Calculated properties

| Compound | Space group | System | Functional | Remark | Result |
|---|---|---|---|---|---|
| LaScAgGa | F-43m | neutral Sc-on-La antisite, 32-atom cell | rMS-RPBEl | - | density of states within about 0.4 eV of the Fermi level 0.822 states/eV per atom |
| Pt₂NiAgCu₈ | P2/m | - | DFT-r2SCAN | - | density of states within about 0.4 eV of the Fermi level 0.535 states/eV per atom |
| L1₂-ordered Pt₃Ag | - | Ag-site Y, doped with 12.5% yttrium | DFT-r2SCAN | - | density of states within about 0.4 eV of the Fermi level 0.825 states/eV per atom |
| Ba₂Ag | P-3m1 | Ag-site Li, 1 of 9 replaced | HSE03 | - | density of states within about 0.4 eV of the Fermi level 1.040 states/eV per atom |
| Nb₄FeP | P4/mcc | neutral antisite P on the Fe sublattice, simulation box of 24 atoms | AM05 | - | density of states within about 0.4 eV of the Fermi level 0.897 states/eV per atom |
| InSnSb | P3m1 | Ga substituting for Sn, 25% Ga | DFT-HSE06 | - | density of states within about 0.4 eV of the Fermi level 0.319 states/eV per atom |
| Pt₂Al₃ | P-3m1 | Pt-site Ga, 1 of 18 replaced | r2SCAN+SOC | - | density of states within about 0.4 eV of the Fermi level 0.149 states/eV per atom |
| Nb₂VSi₂ | P4/mbm | - | DFT-r2SCAN | - | density of states within about 0.4 eV of the Fermi level 0.613 states/eV per atom |
| TlYbS₂ | R-3m | neutral S vacancy, simulation box of 28 atoms | TM | - | density of states within about 0.4 eV of the Fermi level 0.315 states/eV per atom |
| La2ZrRh4Sb3 | P-4m2 | - | mBEEF | - | density of states within about 0.4 eV of the Fermi level 0.701 states/eV per atom |
| Mg₃Y₃CuZnGa | P3 | neutral antisite Ga on the Y sublattice, simulation box of 27 atoms | DFT-PBEsol | - | density of states within about 0.4 eV of the Fermi level 0.692 states/eV per atom |
| Sc₇Hf₂ | P-31m | - | r2SCAN+rVV10+SOC | - | density of states within about 0.4 eV of the Fermi level 1.487 states/eV per atom |
| Ta₃AlC | Cmcm | Ta-site Hf (15-fold site), doped with 5.56% hafnium | SG4 | - | density of states within about 0.4 eV of the Fermi level 0.396 states/eV per atom |
| Y5Ni2As | Fmmm | - | r2SCAN+rVV10 | - | density of states within about 0.4 eV of the Fermi level 0.815 states/eV per atom |
| Ba₃Nb₂S₇ | I4/mmm | neutral S vacancy (site 1 of 3), simulation box of 24 atoms | DFT-HSE06 | doubtful: the average over energy may be far from the value at the Fermi level itself, and can even change the other way | density of states within about 0.4 eV of the Fermi level 0.319 states/eV per atom |
| V₈Co | I4/mmm | - | DFT-HSE06 | - | density of states within about 0.4 eV of the Fermi level 0.839 states/eV per atom |
| Mg4Rh7As6 | Im-3m | - | AM05 | - | density of states within about 0.4 eV of the Fermi level 0.351 states/eV per atom |
| VPt₃Se₅Te₃ | P3m1 | Pt-site Bi (site 3 of 3), 1 of 9 replaced | DFT-r2SCAN | - | density of states within about 0.4 eV of the Fermi level 0.392 states/eV per atom; spin polarisation near the Fermi level 40.79 %; net spin moment of the cell 4.941 μB; largest spin moment on one atom 1.922 μB |
| Zr3TiTe12 | Cm | - | HSEsol | - | density of states within about 0.4 eV of the Fermi level 0.217 states/eV per atom |
| Nb2W2S5Te3 | Cm | - | HSE06+D3(BJ) | - | density of states within about 0.4 eV of the Fermi level 0.365 states/eV per atom |
| TaRhSi | Pnma | - | rev-vdW-DF2 | doubtful: the average over energy may be far from the value at the Fermi level itself, and can even change the other way | density of states within about 0.4 eV of the Fermi level 0.337 states/eV per atom |
| BaNi₄Ga₆ | P-6m2 | - | AM05 | - | density of states within about 0.4 eV of the Fermi level 0.435 states/eV per atom |
| Ca₂Zn₃GaGe₄ | P-4m2 | - | r2SCAN+D3(BJ)-ATM | - | density of states within about 0.4 eV of the Fermi level 0.192 states/eV per atom |
| Ti₅Mo₃Al₄N₄ | P3m1 | - | DFT (LDA) | - | density of states within about 0.4 eV of the Fermi level 0.547 states/eV per atom |